At the DFT (r2SCAN) level, Au2Cu2PtPd2 in C2/m shows a states at Fermi level with spin-orbit coupling of 0.45 per eV per atom.
At the DFT (r2SCAN) level, Hf6MnZn5 in Immm shows a states at Fermi level with spin-orbit coupling of 0.40 per eV per atom and a cohesive energy with spin-orbit coupling of 4.11 eV/atom.